The B-B pair (B_Si–B_Si) in beta-Si3N4 (P63/m, #176) (charge -1, spin 1/2, about Cs symmetry, nucleus: N with 2 B at 1.71 to 1.73 Å and 1 Si at 1.81 Å, with the most spin) was studied in r2SCAN on HSE06 geometries, where its C_Q(¹⁴N) equals 3.20 MHz and its atomic spin population (Voronoi partitioning) equals 0.793 electrons.